Computed values

According to r2SCAN+U, RbCrS2O8 in P-3, No. 147 has a calculated direct band gap of 3.47 eV. According to DFT-r2SCAN, HfMgBi2O6 in R3, No. 146 (remark: signs depend on the cell's orientation) has a linear EO (Pockels) coefficient r33 of 10.9 pm/V, a linear EO (Pockels) coefficient r13 of 10.6 pm/V, a linear EO (Pockels) coefficient r51 of 10.5 pm/V, a linear EO (Pockels) coefficient r22 of 6.38 pm/V, a linear EO (Pockels) coefficient r11 of 3.70 pm/V and a linear EO (Pockels) coefficient r41 of 3.09 pm/V.